1. CsCd4P3 (space group P4/mmm), temperature: 300: DFT-r2SCAN max-to-min anisotropy ratio of the phonon thermal conductivity at 300 K from r²SCAN BTE calculations 3.08, Wigner coherence term as a fraction of the total lattice thermal conductivity at 300 K (r2SCAN, Boltzmann transport) 11 %, four-phonon (4ph) share of scattering among the phonons responsible for heat transport at 300 K from the Peierls–Boltzmann equation in r2SCAN 19 %
2. TaBO4 (space group I41/amd), temperature: 300, grain: 20: DFT-r2SCAN max-to-min anisotropy ratio of the phonon thermal conductivity at 300 K from r²SCAN BTE calculations 1.21, Wigner coherence term as a fraction of the total lattice thermal conductivity at 300 K (r2SCAN, Boltzmann transport) 1 %, four-phonon (4ph) share of scattering among the phonons responsible for heat transport at 300 K from the Peierls–Boltzmann equation in r2SCAN 2 %
3. Cs2S (space group Fm-3m), temperature: 300: DFT-r2SCAN max-to-min anisotropy ratio of the phonon thermal conductivity at 300 K from r²SCAN BTE calculations 1.00, Wigner coherence term as a fraction of the total lattice thermal conductivity at 300 K (r2SCAN, Boltzmann transport) 5 %, four-phonon (4ph) share of scattering among the phonons responsible for heat transport at 300 K from the Peierls–Boltzmann equation in r2SCAN 22 %
4. zinc-blende ZnO: DFT-r2SCAN max-to-min anisotropy ratio of the phonon thermal conductivity at 300 K from r²SCAN BTE calculations 1.00, κ_lat along the lowest-conductivity axis (T = 300 K, BTE, r²SCAN) 52.98 W/m-K, r2SCAN average phonon linewidth-to-frequency ratio at 300 K 0.7 %, κL along the highest-κ direction at 300 K (r2SCAN, BTE) 52.98 W/m-K, Λ50 at 300 K (phonon BTE, r2SCAN) 123.1 nm, r2SCAN-BTE orientationally averaged lattice thermal conductivity at 300 K in the isotopically pure limit 59.53 W/m-K